CaAg(SeO3)2 (space group C2/c) by DFT (r2SCAN) → hole mass (along b) 33 m_e